DFT results

MgO (Fm-3m), Re on Mg's site, net spin 2 μB at charge +3 and 3 μB at charge +2 / DFT-r2SCAN / configuration-coordinate difference ΔQ between the q = +3 and q = +2 equilibrium geometries: 1.01 amu^½ Å / largest atom displacement on changing charge state, +3/+2: 0.09 Å
diamond cubic Si (Fd-3m), Sn on Si's site next to Zn on Si's site, net spin 0 μB at charge 0 and 1 μB at charge -1 / DFT-r2SCAN / configuration-coordinate difference ΔQ between the q = 0 and q = -1 equilibrium geometries: 1.03 amu^½ Å / largest atom displacement on changing charge state, 0/-1: 0.05 Å
monoclinic HfO2 (P21/c), C on O's site next to a vacancy of O, on the O site with 3 Hf neighbours at a mean 2.08 Å and the O site with 3 Hf neighbours at a mean 2.08 Å, net spin 1 μB at charge +3 and 0 μB at charge +2, in a metastable form at charge +2 / DD-r2SCAN (remark: it has rearranged away from the named sites; one charge is never the lowest (negative U)) / configuration-coordinate difference ΔQ between the q = +3 and q = +2 equilibrium geometries: 3.69 amu^½ Å / largest atom displacement on changing charge state, +3/+2: 0.20 Å